Computed values

- indium gallium phosphide (In2GaP3) (Imm2), start: r²SCAN: GW (G0W0 from r2SCAN) theoretical E_gap 1.7 eV